Simulation summary

With PET-OMAD-S (machine-learned potential), we obtain for LuPt$_{2}$Al [Fm$\bar{3}$m] a V/N of 16.9 Å³/atom. Calculations on ordered Cd$_{0.5}$Zn$_{0.5}$S$_{0.75}$Se$_{0.25}$ [P3m1] with PET-MAD-S 1.6 (machine-learned potential) yield a bulk modulus K of 62 GPa. With r2SCAN, we obtain for Na$_{2}$LaYS$_{4}$ [P2/m] (remark: doubtful) an electron effective mass of 0.60 m0. With PBEsol, we obtain for thortveitite-type YPS (at 3 GPa) a theoretical E$_{gap}$ of 4.90 eV. With HSE06, we obtain for ordered Ga$_{0.5}$In$_{0.5}$P$_{0.75}$As$_{0.25}$ [Cmm2] (Cmm2 order) a theoretical E$_{gap}$ of 1.45 eV. With r2SCAN, we obtain for V2Ru3 [I4/mmm] a formation energy of -0.24 eV per atom. With mBEEF, we obtain for Yb$_{2}$PdPtSb$_{2}$ [P$\bar{4}$m2] a V/N of 22.9 Å³/atom. With r2SCAN, we obtain for ordered CdBe$_{3}$S$_{2.5}$Te$_{1.5}$ [P3m1] a formation energy of -0.67 eV per atom. With r2SCAN, we obtain for W$_{6}$PtRh [P4/mmm] (-2% uniaxial strain along [001]) a V/N of 15.5 Å³/atom. With r2SCAN+D3(BJ), we obtain for C$_{16}$H$_{8}$Br$_{2}$N$_{2}$O$_{2}$ [P2$_{1}$/c] a lowest zone-center optical phonon frequency (negative if imaginary) of 41.91 cm-1. Calculations on Ca2Ni4AgBi3 [P-4m2] (on the lattice of Ca2Ni4AgSb3) with r2SCAN+rVV10 (remark: doubtful) yield a near-Fermi-level density of states (DOS, window half-width ≈ 0.2 eV) of 0.487 states/eV per atom. Calculations on Pb$_{2}$In$_{2}$S$_{3}$Po$_{2}$ [P$\bar{3}$m1] with PET-MAD-S 1.6 (machine-learned potential) (remark: doubtful: it includes the strain energy of another functional's geometry) yield a formation energy of -0.48 eV per atom.